DFT results

crystal & space group & system & experimental value & functional & remark & result \\
\hline
19H-silicon carbide & - & - & SiC (3C, F-43m): smallest direct gap = 6.0 eV (298 K) & G₀W₀@HSE06 & - & min. E_g^dir (G0W0, HSE06 start) 4.70 eV; E_g^dir − E_g (HSE06+G0W0) 1.27 eV \\
Pt3Ta & P4/mmm & non-spin-polarized & - & r2SCAN meta-GGA & - & computed energy band gap 0.00 eV \\
HfSe2S & P2_1/m & - & - & HSE06 hybrid DFT & - & computed E_g (direct) 1.47 eV; computed band-gap energy (incl. SOC) 1.20 eV \\
Bi4SeS2 & R-3m & - & - & r2SCAN+rVV10 & - & D_calc 7.97 g/cc; signed distance to the hull of all other phases (positive above) 42 meV/atom; E_coh per atom 3.00 eV/atom; DOS at the Fermi level 0.11 per eV per atom \\
ditungsten boride(112) & I4/mcm & - & - & r2SCAN meta-GGA & - & surface energy γ 3.55 J/m2 \\
yttrium nitride & P6_3/mmc & - & - & the RPA on a second structure type (on r2SCAN's orbitals) & - & RPA relative energy of the rock-salt structure -132 meV/atom \\
anti-K2NiF4-type Ba4Sb2O & - & - & - & AFQMC on cohesion (against r2SCAN) & - & ΔE_coh (AFQMC − DFT) -0.08 eV/atom \\
PtTe & R-3m & - & - & r2SCAN+D4 & - & D_calc 11.63 g/cc; signed distance to the hull of all other phases (positive above) -6 meV/atom; DOS at the Fermi level 0.44 per eV per atom \\
Cr3GaS6 & I4_1/amd & - & - & r2SCAN meta-GGA & - & maximum local magnetic moment 2.68 μ_B; saturation magnetic polarisation J_s 0.00 T; magnetic energy difference ΔE = E_other − E_FM (lowest-energy other order) -3 meV per magnetic atom \\
Mn3N(10-11) & P6_322 & - & - & r2SCAN+rVV10 & - & surface energy γ 1.95 J/m2 \\
SnZrO4 & P2/c & - & - & HSE06 hybrid DFT & - & computed E_g (direct) 5.42 eV \\
MoTaCa2O6 & P2_1/c & double counting: following, bands: r2scan, kelvin: 600 & - & r2SCAN+DMFT at 600 K & - & DMFT fractional weight of one magnetic ion species in the states at the poorer gap edge 64 % \\
Pt12Si5(211) & I4/m & - & - & r2SCAN meta-GGA & - & surface energy γ 1.40 J/m2 \\
InY3N & Pm-3m & - & - & the RPA on formation and cohesion (on r2SCAN's orbitals) & - & E_coh (RPA) 5.17 eV/atom \\
MnBa2Te3 & Pnma & - & - & r2SCAN meta-GGA & - & D_calc 5.30 g/cc; signed distance to the hull of all other phases (positive above) -8 meV/atom; E_coh per atom 3.98 eV/atom \\
CaNdNiO4 & I4mm & (101) surface & - & r2SCAN meta-GGA & - & surface energy γ 1.20 J/m2 \\
GdB & Cmcm & - & - & r2SCAN meta-GGA & - & atomic volume 19.1 Å³/atom \\
Sc2Cu2Sr3O5S2 & I4/mmm & - & - & r2SCAN meta-GGA & - & bulk modulus B_0 100 GPa \\
BaLiBO3 & P2_1/c & - & - & diffusion Monte Carlo on cohesion (with LDA's fixed nodes, against r2SCAN) & - & cohesive energy correction ΔE_coh from diffusion quantum Monte Carlo -0.07 eV/atom \\
Ni8Sr2P & Amm2 & - & - & r2SCAN meta-GGA & - & atomic volume 14.6 Å³/atom \\
WYC2(103) & Pnma & - & - & r2SCAN meta-GGA & - & vacuum work function 3.36 eV \\
RuMgLaSrO6(001) & Pc & - & - & r2SCAN meta-GGA & may be polar & surface energy γ 1.45 J/m2 \\
CsCl-type ZnMn & - & - & - & PBEsol+DMFT at 600 K with a fixed double counting & - & percentage of magnetic-ion-derived states at the poorer edge of the DMFT gap E_g, reported as 0 if E_g is zero or set by a wide band 0.00 %; average long-lived magnetic moment of the Mn atoms from DMFT 3.20 μ_B \\
AlPt6Ti & Fm-3m & - & - & r2SCAN meta-GGA & - & atomic volume 14.9 Å³/atom \\